DFT results

We ran r²SCAN on La2Co2In (Pbam) and found that its La 5d PDOS per atom integrated over occupied states is 2.3, its occupied La 5d band centre relative to EF is -1.94 eV, its La 4f PDOS per atom integrated over occupied states is 0.2, its occupied La 4f band centre relative to EF is -1.26 eV, its Co 3d PDOS per atom integrated over occupied states is 7.8 and its occupied Co 3d band centre relative to EF is -2.08 eV.
When Sr2PdAu3Bi4 (P-4m2) is calculated with r²SCAN+rVV10, the Pd 4d PDOS per atom integrated over occupied states is 9.5, the occupied Pd 4d band centre relative to EF is -2.75 eV, the Au 5d PDOS per atom integrated over occupied states is 9.7, the occupied Au 5d band centre relative to EF is -4.96 eV, the Bi 6s PDOS per atom integrated over occupied states is 1.9 and the occupied Bi 6s band centre relative to EF is -11.27 eV.
We ran r²SCAN on CaYGa (P6_3/mmc) and found that its Y 4d PDOS per atom integrated over occupied states is 2.2, its occupied Y 4d band centre relative to EF is -1.54 eV, its Ga 4s PDOS per atom integrated over occupied states is 1.3, its occupied Ga 4s band centre relative to EF is -6.03 eV, its Ga 4p PDOS per atom integrated over occupied states is 3.0 and its occupied Ga 4p band centre relative to EF is -1.45 eV.
We ran r²SCAN on YAuSnS3 (Pnma) and found that its Y 4d PDOS per atom integrated over occupied states is 1.7, its Au 5d PDOS per atom integrated over occupied states is 9.5, its mean energy of the filled gold 5d states measured from the valence band edge is -4.12 eV, its Sn 5s PDOS per atom integrated over occupied states is 1.8, its mean energy of the filled tin 5s states measured from the valence band edge is -5.88 eV and its Sn 5p PDOS per atom integrated over occupied states is 1.7.
When Cs2SrBr4 (Cmce) is calculated with r²SCAN+rVV10, the Cs 5p PDOS per atom integrated over occupied states is 6.0, the mean energy of the filled cesium 5p states measured from the valence band edge is -6.43 eV, the Br 4p PDOS per atom integrated over occupied states is 5.8 and the mean energy of the filled bromine 4p states measured from the valence band edge is -0.68 eV.
We ran r²SCAN on Ba3Ag4Sn4 (Immm) and found that its Sn 5p PDOS per atom integrated over occupied states is 3.5 and its occupied Sn 5p band centre relative to EF is -1.82 eV.
When Pt2CuGe (P4/mmm) is calculated with r²SCAN, the Ge 4p PDOS per atom integrated over occupied states is 2.8 and the occupied Ge 4p band centre relative to EF is -5.48 eV.
We ran r²SCAN on AmOCl (P4/nmm) and found that its Cl 3p PDOS per atom integrated over occupied states is 5.4 and its occupied Cl 3p band centre relative to EF is -3.95 eV.